DFT results

## Al4 Fe1 (I4/m)
PBEsol+DMFT results
computed band gap: 0.00 eV

## ordered Zr0.75Hf0.25O2 (Pmm2), +4.5% shear, axes [100] and [010]
LDA results
computed band gap: 3.87 eV

## As1 Ba1 Mn2 P1 (I4mm)
rMS-RPBEl results
computed band gap: 0.00 eV

## Na5H4F (R-3m), -0.5% biaxial strain in the (0001) plane
mBJ results
computed band gap: 7.32 eV